First-principles data

compound  symmetry  theory  result
rhombohedral Sn3In3Mg  R-3, rhombohedral  DFT (r2SCAN)  color coordinate L* 95; CIELAB a* 0.00; CIELAB b* 0.00; C* value in CIELAB color space 0.00
tetragonal Cu2SrP4  I4/mmm, tetragonal  DFT (r2SCAN)  plasma frequency 2.63 eV; Fermi velocity v_F (rms) 4.39 ×10⁵ m/s; ρλ 34.3 ×10⁻¹⁶ Ω m²; lowest plasma frequency ω_p 2.15 eV; Drude plasma energy (maximum over directions) 2.84 eV; ρ_0λ along the best axis 29.5 ×10⁻¹⁶ Ω m²
monoclinic C15H15BrO3  P21, monoclinic  r2SCAN+rVV10  E above hull 192 meV atom⁻¹; cohesive energy of the solid 4.93 eV atom⁻¹; ρ 1.65 g cm⁻³
trigonal U2PN2  P-3m1, trigonal  DFT (r2SCAN)  net spin moment 0.6 μ_B/atom
Li2MnSiO4  Pmn21  r2SCAN+U  shear modulus G 46.7 GPa; tensile modulus 120 GPa; Poisson coefficient 0.29; ρ 3.19 g cm⁻³; B 91.3 GPa; A^U 0.24
orthorhombic Pa2CrTlO8  Cmmm, orthorhombic  DFT (r2SCAN)  calculated band gap E_g 1.5 eV
BaCoGa2  Cmcm  DFT (r2SCAN)  elastic constant C44 19.6 GPa; elastic constant C55 39.0 GPa; elastic constant C66 16.7 GPa
Rb6Te2O9  C2/c  DFT (r2SCAN)  bulk/shear modulus ratio 2.50; longitudinal sound velocity v_L 3.30 km s⁻¹; transverse sound velocity 1.69 km s⁻¹; average sound velocity 1.89 km s⁻¹; Θ_D 205 K; minimum lattice thermal conductivity 0.49 W/(m K)